DFT results

Formula & Space group & System & Functional & Remark & Result \\
\hline
Sb2Se2Te & - & neutral antisite Se on the Te sublattice (Se_Te) in a sheet, calculated in a cell of 35 atoms & DFT (LDA) & doubtful & IP 5.18 eV \\
Si2GeN4 & P21/m & C substituting for N (site 2 of 4), 1 in 16 & DFT (r2SCAN) & - & net magnetic moment of the simulation cell (spin only) 0.999 Bohr magnetons; largest local magnetic moment (spin contribution) 0.386 Bohr magnetons \\